First-principles data

Crystal; Symmetry; Method; Remark; Pugh's ratio B/G; Longitudinal wave speed c_L [km s⁻¹]; Transverse sound velocity [km s⁻¹]; v_m [km s⁻¹]; Debye temperature T_D [K]; Minimal lattice thermal conductivity (k_min) [W/mK]
intermetallic La3Pd7Au2; R-3m; r2SCAN; metallic, and in good metals electrons carry most of the heat; 3.70; 3.90; 1.74; 1.96; 216; 0.56
Ta2PdSe2S4; C2/m; r2SCAN+rVV10; -; 1.83; 3.34; 1.88; 2.09; 228; 0.53